Simulation summary

spin-polarized r²SCAN+rVV10 on geometries relaxed without spin gives a shorted capacitor of polar (Pca21) Hf0.5Zr0.5O2 (001) between O-ended RuO2(100) electrodes (8 cation planes thick, ordered alloy, rutile RuO2 strained to fit the film, abrupt single-domain model, polarization counted from cubic fluorite, with 1/2 H added for each outermost cation at its top interface) (remark: not checked against measurements; an electrode reconstructed; an energy is sensitive to spin) a [E(P↑) − E(P↓)]/A of 0.37 J/m².

RPBE on r²SCAN+rVV10 geometries gives a shorted MIM capacitor with a wurtzite Al0.67Sc0.33N(0001) dielectric and Pt(111) electrodes (8 cation planes thick, ordered alloy with zigzag chains of the rarer cation, fcc Pt strained to fit the film, single domain, with In in place of all the outermost cations at its top interface) (remark: not checked against measurements; an interface reacted) a [E(P↑) − E(P↓)]/A of -1.42 J/m².

PBEsol with a finer k-mesh on r²SCAN+rVV10 geometries gives a shorted capacitor of wurtzite AlN (0001) between Pt(111) electrodes (8 cation planes thick, fcc Pt strained to fit the film, abrupt single-domain model, with 1/3 N removed for each outermost cation at its top interface) (remark: not checked against measurements; an electrode reconstructed) a [E(P↑) − E(P↓)]/A of 0.73 J/m².

RPBE on r²SCAN+rVV10 geometries gives a polar tetragonal (P4mm) PbTiO3(001) slab between the (001) faces of two short-circuited iridium electrodes (16 cation planes thick, ending in TiO2 below and PbO above, fcc Ir strained to fit the film, abrupt single-domain model) (remark: not checked against measurements) a [E(P↑) − E(P↓)]/A of -2.38 J/m².

PBEsol with a finer k-mesh on r²SCAN+rVV10 geometries gives an MFM capacitor at V = 0 (film: Pca21 Hf0.5Zr0.5O2 (001), both electrodes: TiN (111) with Ti termination) (8 cation planes thick, ordered alloy, rock-salt TiN strained to fit the film, single domain, polarization counted from cubic fluorite, with Sn in place of all the outermost cations at its top interface) (remark: not checked against measurements; an interface reacted) a [E(P↑) − E(P↓)]/A of -1.02 J/m².

PBEsol on r²SCAN+rVV10 geometries predicts that a short-circuited stack of SrO-terminated SrRuO3(001) bottom electrode, tetragonal P4mm PbTiO3 (001) film and Pd(001) top electrode (17 cation planes thick, ending in TiO2, cubic perovskite SrRuO3 and fcc Pd strained to fit the film, abrupt single-domain model) (remark: not checked against measurements) has a [E(P↑) − E(P↓)]/A of 0.24 J/m².